{"formula": "AcThSi4", "sg": "P6/mmm", "xc": "r2SCAN+rVV10", "magnetic moment [Bohr magnetons per atom]": 0.00}
{"formula": "Ba2ZnUO6", "sg": "Fm-3m", "xc": "r2SCAN meta-GGA", "magnetic moment [Bohr magnetons per atom]": 0.00}